Computed values

orthorhombic tantalum vanadium oxide (Ta2VO6) (Pnnm, No. 58) by r²SCAN => heat of formation -2.93 eV atom⁻¹
orthorhombic LiFeO2 (lithium iron dioxide) (Pnma, No. 62) by r²SCAN+U => heat of formation -1.88 eV atom⁻¹ [experiment: LiFeO2 (cubic, Fm-3m): formation enthalpy = -769 kJ/mol (298 K)]
YbGa2 (Imma) by r²SCAN => ρ_calc 8.64 g/cm³, ΔE vs. competing phases 33 meV per atom, cohesive energy E_c 3.20 eV atom⁻¹, total density of states (TDOS) at E_F 0.51 per eV per atom
orthorhombic chromium ruthenium arsenide (CrRuAs) (Pnma, No. 62) by r²SCAN => magnetic moment 0.00 Bohr magnetons per atom
rhombohedral lithium manganese vanadium oxide (LiMnVO5) (R3, No. 146) by r²SCAN+U => atomic volume 11.8 Å³ per atom
monoclinic calcium cobalt ruthenium oxide (Ca2CoRuO6) (P21/c, No. 14) by r²SCAN => atomic volume 10.7 Å³ per atom
orthorhombic rubidium tantalum sulfide (Rb3TaS4) (Pnma, No. 62) by r²SCAN+rVV10 => atomic volume 31.5 Å³ per atom
orthorhombic zinc aluminum tantalum nitride (Zn2Al2TaN5) (Cmc21, No. 36) by HSE06 => calculated energy gap 3.60 eV
trigonal lead tin arsenide (PbSnAs2) (P3m1, No. 156) by r²SCAN => atomic volume 30.1 Å³ per atom
tetragonal gadolinium gold scandium oxide (GdAuSc2O4) (P4/mmm, No. 123) by PBE => maximum magnetic moment on an individual atom 6.81 μB, magnetic polarization J 0.00 T, absolute DOS spin polarization at E_F 0.0 %, energy gain of the FM state over the most stable alternative spin configuration -2 meV per magnetic atom
tetragonal sodium silver chloride (Na5Ag2Cl7) (I4/mmm, No. 139) by r²SCAN+rVV10 => heat of formation -1.72 eV atom⁻¹
trigonal rubidium cadmium phosphide (RbCdP7) (P321, No. 150) by r²SCAN => magnetic moment 0.00 Bohr magnetons per atom